formula; symmetry; case; functional; atomic volume [A^3/atom]
Be2Ge; Fm-3m, No. 225; -; SevenNet-0 (machine-learned potential); 13.4
Co5Ga4Al; P4/mmm, No. 123; uniaxially strained by +0.75% along [110]; HSE; 11.4